crystal & space group & system & method & remark & result \\
\hline
CrGeO$_{4}$ & I4$_{1}$md & - & GGA-PBEsol & - & bulk modulus B 248 GPa \\
AgCu$_{9}$ & P4/mmm & - & vdW-DF2 & - & DOS near E$_{F}$ (about ±0.2 eV) 0.289 states/eV per atom \\
Ni6CuAgAl4 & I4/mmm & - & WC & doubtful: it includes the strain energy of another functional's geometry & energy relative to the composition-weighted average of Ni$_{3}$CuAl$_{2}$ and Ni$_{3}$AgAl$_{2}$ in their P4/mmm forms 20.08 meV atom⁻¹ \\
SrW$_{4}$O$_{12}$ & Im-3m & neutral interstitial W (W$_{\mathrm{i}}$), 34-atom simulation cell & r2SCAN meta-GGA & doubtful: the cell's symmetry or starting geometry may have kept it from a lower structure & maximum host-atom displacement 0.431 Å \\
BaRuSbO$_{6}$ & P312 & neutral interstitial Ba (Ba$_{\mathrm{i}}$), supercell size: 27 atoms, reference: pure elements & HSE06 hybrid DFT & doubtful: it includes the strain energy of another functional's geometry & E$_{form}$ -3.97 eV \\
TiHfTaSe6 & Cm & sheet, 2 layers & optB88-vdW & - & DOS near E$_{F}$ (about ±0.2 eV) 0.423 states/eV per atom \\
Cd$_{4}$SSe$_{3}$ & Pmn2$_{1}$ & Sb replacing Se (Sb$_{\mathrm{Se}}$) (site 1 of 2), substituted fraction x = 1/12 & r2SCAN meta-GGA & - & a-axis lattice constant 8.667 Å; unit-cell edge length b 7.380 Å; unit-cell parameter c 7.077 Å; average distance from the impurity site to the 4 nearest atoms 2.790 Å; relative change in volume per atom 1.217 % \\
Mo$_{2}$AsS$_{2}$ & P2$_{1}$/m & (010) facet, 7.9 Å slab & GGA-PBEsol & - & specific surface energy 1.46 J/m2 \\
SnSb4Te7 & P-3m1 & Ge substituting for Sb (site 1 of 2), 1 in 12 & r2SCAN+rVV10 & doubtful & energy of substitution 0.21 eV \\
Sr$_{2}$Au$_{4}$AgZn$_{3}$ & C222 & Ni replacing Zn (Ni$_{\mathrm{Zn}}$) (5-fold site), substituted fraction x = 1/9 & GGA-PBEsol & - & DOS near E$_{F}$ (about ±0.4 eV) 0.419 states/eV per atom \\
Cd$_{2}$HgO$_{3}$ & R-3m & - & HSE06 hybrid DFT & - & cell volume per atom 15.2 A^3/atom \\
MgLa2Y & P4mm & neutral Y-on-La antisite (next to 8 La and 4 Y), 32-atom cell, from the pure elements & DFT-LDA & doubtful: it includes the strain energy of another functional's geometry & E$_{form}$ 0.15 eV \\
ScAgGa & Immm & - & r2SCAN+D3(BJ)-ATM & - & E$_{form}$ -0.45 eV per atom \\
MnFe4Ni15 & P4/mmm & Cu substituting for Fe (site 2 of 2), 25% Cu & r2SCAN meta-GGA & - & DOS near E$_{F}$ (about ±0.4 eV) 0.629 states/eV per atom; spin polarization ratio near the Fermi energy -52.68 %; net spin magnetic moment per cell 22.92 μ_B; maximum spin magnetic moment on a single atom 3.632 μ_B \\
Ca$_{2}$ScPt$_{7}$P$_{3}$ & I-4m2 & neutral interstitial Sc (Sc$_{\mathrm{i}}$), supercell size: 26 atoms, reference: pure elements & BEEF-vdW & doubtful: it includes the strain energy of another functional's geometry & E$_{form}$ 0.51 eV \\
MgSc$_{2}$Pd$_{3}$ & P-3m1 & (10-10) facet, 7.9 Å slab & GGA-PBEsol & - & specific surface energy 1.49 J/m2 \\
Ni$_{5}$Ga$_{2}$Sb & I4/mmm & - & SevenNet-0 (machine-learned potential) & - & cell volume per atom 12.8 A^3/atom \\
vanadium diselenide & R3m & two-dimensional crystal, layer count 2 & HISS & - & maximum spin magnetic moment on a single atom 1.266 μ_B \\
hexagonal tungsten disilicide & - & Au replacing Si (Au$_{\mathrm{Si}}$), substituted fraction x = 1/18 & DFT-LDA & doubtful: it includes the strain energy of another functional's geometry & energy of substitution 1.33 eV \\
RuLaBa$_2$O$_6$ & #2 & $\mathrm{Lu_{Ba}}$ defect, with 12.5% lutetium & HSE06 hybrid DFT & not the ground state; doubtful: differences from other cells or methods may come from unequal k-meshes, smearings or other settings & maximum spin magnetic moment on a single atom 1.872 μ_B \\
manganese tetraboride & - & slab model of the (010) surface, around 11 Å in thickness & GGA-PBEsol & doubtful & DOS near E$_{F}$ (about ±0.2 eV) 0.331 states/eV per atom \\
BaSrFeO$_{4}$ & Cmcm & neutral Sr vacancy (V$_{\mathrm{Sr}}$), 28-atom simulation cell & r2SCAN meta-GGA & - & average outward displacement of the defect's nearest neighbors 0.117 Å; maximum host-atom displacement 0.217 Å \\
MgPb$_{2}$SSe$_{2}$ & Imm2 & - & PET-OMat-S (machine-learned potential) & - & cell volume per atom 26.0 A^3/atom \\
Ba3STeSe & P2/m, no. 10 & - & SevenNet-0 (machine-learned potential) & - & cell volume per atom 38.0 A^3/atom \\
HfTaSnSe6 & Cm & - & HSE06+D3(BJ) & - & calculated VBM–CBM gap 0.00 eV \\
YAu$_{2}$GaAl & P4/nmm & neutral Au vacancy (V$_{\mathrm{Au}}$) (4-fold site), supercell size: 30 atoms, reference: pure elements & HSE06 hybrid DFT & doubtful: it includes the strain energy of another functional's geometry & E$_{form}$ 1.22 eV \\
LiAgC2 & P-6m2 & (11-20) surface, 5.6 Å film & HLE16 & - & EA 3.69 eV \\
B2 iron monoaluminide & - & Ga replacing Al (Ga$_{\mathrm{Al}}$), substituted fraction x = 1/16 & PBEsol+DMFT & - & highest long-lived on-site d-electron moment in the paramagnetic (PM) phase 0.968 μ_B; maximum short-time (τ = 0) d-shell moment 1.895 μ_B \\
calcium scandate & Cmcm & - & GGA-PBEsol & doubtful & directionally averaged hole effective mass (harmonic mean) 1.262 m0 \\
Ca$_{3}$Ga$_{2}$Ge$_{2}$ & Immm & - & r2SCAN meta-GGA & - & a-axis lattice constant 4.077 Å; unit-cell edge length b 4.514 Å; unit-cell parameter c 18.24 Å; ρ$_{calc}$ 4.007 g/cc; mean nearest-neighbour (NN) spacing 2.757 Å; min. internuclear distance 2.408 Å \\
AgGeAsO$_{5}$ & C2/c & neutral As vacancy (V$_{\mathrm{As}}$), supercell size: 32 atoms, reference: pure elements & TM & doubtful: it includes the strain energy of another functional's geometry & E$_{form}$ 7.05 eV \\
Au$_{2}$Cu$_{2}$SnBi & I4mm & Zn replacing Au (Zn$_{\mathrm{Au}}$) (next to 1 Au, 4 Bi, 4 Cu and 1 Sn), substituted fraction x = 1/10 & GGA-PBEsol & - & energy of substitution 0.23 eV \\